Calculated properties

According to transition-state theory on optB88-vdW//r2SCAN+rVV10, MoO2Cl2 adsorbed on a full inhibitor layer of (dimethylamino)trimethylsilane (bound by SiMe3(NMe2) + F* → C2H6N* + SiC3H9F; 2.5 per nm²) on amorphous HfO2 bearing 6.7 fluorine atoms per square nanometer (A = 1.19 nm² per cell) (remark: not checked against measurements; one patch of a glass that a learned potential made; the slab has a lower form; with estimated vibrations) has a k_B T² d ln k_des/dT for molecular desorption at 400 °C of 1.13 eV, a log10(k_des/s⁻¹) for molecular desorption at 250 °C of 7.1, a log10(k_des/s⁻¹) for molecular desorption at 400 °C of 9.5 and a log10(k_des/s⁻¹) for molecular desorption at 550 °C of 11.1.
At the optB88-vdW//r2SCAN+rVV10 level, the reaction O-H* + MoCl5 → O-MoCl4* + HCl at a full inhibitor layer of (dimethylamino)trimethylsilane (bound by SiMe3(NMe2) + H* → SiC3H9* + C2H7N; 2.5 per nm²), less one molecule per cell, on (101) surface of α-cristobalite SiO2 with 4.9 single Si-OH groups per nm² (A = 1.63 nm² per cell) (remark: not checked against measurements) shows a reaction energy before product desorption, relative to the separated reactants of -0.61 eV and a reaction energy from the separated reactants to the separated products of -0.56 eV.
According to r2SCAN+rVV10, the reaction Co(CO)3(NO) → O* + C3CoNO3* on clean (111) surface of copper (A = 0.88 nm² per cell) has a ZPE correction to the transition-state energy, relative to the separated reactants of -0.09 eV.
At the transition-state theory on r2SCAN+rVV10 level, the reaction GaMe3 → GaMe2* + Me* (GaMe3 = trimethylgallium) at a full inhibitor layer of butanethiol (bound by BuSH → C4H9S* + ½ H2; 5.6 per nm²) on clean (100) surface of TiN (cell footprint 1.78 nm², gas pressure set to 10 Pa) (remark: not checked against measurements; from a constrained structure, not a true saddle; its electronic state is in doubt; the inhibitors move aside, over an unknown barrier; the reference layer relaxed to a lower form; with estimated vibrations) shows a log10 A (s⁻¹), reaction from the adsorbed state, 250 °C of 10.6 and a log10 of the surface reaction rate constant relative to the adsorbed state, k in s⁻¹, T = 250 °C of -21.5.